Calculated properties

crystal & symmetry & system & method & result \\
\hline
potassium protactinium uranium oxide KPaUO6 & Imma & - & r²SCAN & average K Bader charge 0.93 e; average Pa Bader charge 3.00 e; average U Bader charge 3.04 e; average O Bader charge -1.16 e \\
TiNbRhAu intermetallic & P4mm & - & r²SCAN & avg. Bader vol. (Ti) 10.3 Å3; avg. Bader vol. (Nb) 14.3 Å3; avg. Bader vol. (Rh) 18.7 Å3; avg. Bader vol. (Au) 21.2 Å3 \\
K2Cu5(OH)4Cl8·2H2O & Pc & - & r²SCAN & C11 44.7 GPa; C12 17.4 GPa; C13 14.7 GPa; C22 37.4 GPa; C23 12.8 GPa; C33 44.2 GPa \\
C12H12Br3N2Sb & P-1 & 121Sb Mössbauer spectrum & r2SCAN+rVV10 & Sb isomer shift relative to InSb -8.90 mm/s; Sb quadrupole coupling constant -5.27 mm/s; V_zz(Sb) 12.0 ×10²¹ V/m²; electric field gradient asymmetry η at the antimony nucleus 0.93 \\